Simulation summary

- 4H-SiC, Sc atom occupying a Si lattice site paired with an interstitial F atom (Sc_Si–F_i): HSE06 hybrid DFT net spin moment (charge +1) 1 μB, net spin moment (charge 0) 0 μB, net spin moment (charge -2) 0 μB
- monoclinic ZrO2, Al atom occupying a Zr lattice site paired with a La atom occupying a Zr lattice site (Al_Zr–La_Zr): HSE06 hybrid DFT (remark: the host may rearrange around Al_Zr–La_Zr(0)) net spin moment (charge 0) 0 μB
- diamond cubic Si (Fd-3m, #227), interstitial H atom paired with an interstitial H atom (H_i–H_i): HSE06 hybrid DFT net spin moment (charge 0) 0 μB
- sphalerite ZnSe, In atom occupying a Zn lattice site paired with a missing Zn atom (In_Zn–V_Zn): HSE06 hybrid DFT (remark: the host may rearrange around In_Zn–v_Zn(+1)) net spin moment (charge +1) 0 μB
- bixbyite In2O3, C atom occupying an O lattice site paired with a Si atom occupying an In lattice site (C_O–Si_In): HSE06 hybrid DFT (remark: C_O–Si_In(+5) has rearranged away from the named sites; C_O–Si_In(+5) may not be converged) net spin moment (charge +5) 0 μB
- m-HfO2, Lu atom occupying a Hf lattice site paired with a Mg atom occupying a Hf lattice site (Lu_Hf–Mg_Hf): HSE06 hybrid DFT (remark: the host may rearrange around Lu_Hf–Mg_Hf(-1)) net spin moment (charge -1) 0 μB
- beta-Si3N4, Ti atom occupying a Si lattice site paired with an interstitial H atom (Ti_Si–H_i): HSE06 hybrid DFT net spin moment (charge +1) 0 μB, net spin moment (charge 0) 1 μB, net spin moment (charge -1) 0 μB, net spin moment (charge -2) 1 μB
- monoclinic Ga2O3, C atom occupying an O lattice site paired with a Si atom occupying a Ga lattice site (C_O–Si_Ga): HSE06 hybrid DFT net spin moment (charge +1) 0 μB, net spin moment (charge 0) 1 μB, net spin moment (charge -1) 0 μB
- CuAu-type In0.5Ga0.5As, arsenic–gallium divacancy (V_As–V_Ga), chemically ordered alloy: HSE06 hybrid DFT net spin moment (charge 0) 0 μB, net spin moment (charge -2) 0 μB
- cuprite Cu2O, Cl atom occupying an O lattice site paired with an interstitial H atom (Cl_O–H_i): HSE06 hybrid DFT net spin moment (charge +2) 0 μB, net spin moment (charge +1) 1 μB, net spin moment (charge 0) 0 μB, net spin moment (charge -1) 1 μB, net spin moment (charge -2) 0 μB
- 2H-MoS2 (P6_3/mmc, #194), O atom occupying a S lattice site (O_S): HSE06 hybrid DFT net spin moment (charge 0) 0 μB
- 3C-GaP, Zn atom occupying a Ga lattice site paired with a missing Ga atom (Zn_Ga–V_Ga): HSE06 hybrid DFT (remark: the host may rearrange around Zn_Ga–v_Ga(-2); Zn_Ga–v_Ga can rearrange into a lower defect; another spin is within 0.1 eV) net spin moment (charge -2) 0 μB
- zinc-blende Si0.5Ge0.5, interstitial H atom paired with an interstitial O atom (H_i–O_i), chemically ordered alloy: HSE06 hybrid DFT net spin moment (charge +1) 0 μB, net spin moment (charge -1) 0 μB
- low quartz (SiO2), S atom occupying an O lattice site paired with an interstitial Li atom (S_O–Li_i): HSE06 hybrid DFT (remark: S_O–Li_i(+1) is lower with its parts further apart) net spin moment (charge +1) 0 μB
- cubic diamond (C), Be substitutional paired with an O substitutional (Be_C–O_C): HSE06 hybrid DFT net spin moment (charge +1) 1 μB, net spin moment (charge 0) 0 μB, net spin moment (charge -1) 1 μB, net spin moment (charge -2) 0 μB
- alpha-quartz GeO2 (P3_121, #152), Al atom occupying a Ge lattice site paired with a N atom occupying an O lattice site (Al_Ge–N_O): HSE06 hybrid DFT (remark: Al_Ge–N_O(+2) has rearranged away from the named sites; the host may rearrange around Al_Ge–N_O(+2); another spin is within 0.1 eV) net spin moment (charge +2) 0 μB
- wurtzite AlN (P63mc), Sc on Al's site next to a vacancy of Al: HSE06 hybrid DFT (remark: Sc_Al–v_Al can rearrange into a lower defect; another spin is within 0.1 eV) net spin moment (charge +1) 2 μB, net spin moment (charge 0) 3 μB
- wurtzite ZnO, F atom occupying an O lattice site paired with a Sn atom occupying a Zn lattice site (F_O–Sn_Zn): HSE06 hybrid DFT net spin moment (charge +3) 0 μB, net spin moment (charge +1) 0 μB
- InGaZnO4 (P2/m, #10), Li atom occupying a Zn lattice site paired with a N atom occupying an O lattice site (Li_Zn–N_O), chemically ordered alloy: HSE06 hybrid DFT net spin moment (charge +3) 1 μB, net spin moment (charge -1) 1 μB, net spin moment (charge -2) 0 μB
- hexagonal La2O3 (P-3m1, #164), Al atom occupying a La lattice site paired with an Al atom occupying a La lattice site (Al_La–Al_La): HSE06 hybrid DFT (remark: some electrons of Al_La–Al_La(-2) may be the host's own) net spin moment (charge -2) 0 μB
- alpha-GaN, missing N atom paired with an interstitial H atom (V_N–H_i): HSE06 hybrid DFT net spin moment (charge 0) 0 μB
- ordered Hf0.5Zr0.5O2 (Pc, #7), Mg atom occupying a Hf lattice site paired with a missing O atom (Mg_Hf–V_O), chemically ordered alloy: HSE06 hybrid DFT net spin moment (charge 0) 0 μB, net spin moment (charge -1) 1 μB, net spin moment (charge -2) 0 μB, net spin moment (charge -4) 0 μB
- zinc-blende InP, Be atom occupying an In lattice site paired with a Mg atom occupying an In lattice site (Be_In–Mg_In): HSE06 hybrid DFT net spin moment (charge 0) 0 μB, net spin moment (charge -2) 0 μB
- h-BN (P6_3/mmc, #194), boron–nitrogen divacancy (V_B–V_N): HSE06 hybrid DFT net spin moment (charge 0) 0 μB, net spin moment (charge -1) 1 μB